Computed values

PBEsol run on HfNi4Si2 in P42/mnm, neutral Hf-on-Ni antisite, 28-atom cell, from the pure elements finished: defect formation enthalpy ΔH_f = 1.10 eV
PBEsol run on TiGeO4 in C2/m finished: average volume per atom = 10.9 Å^3/atom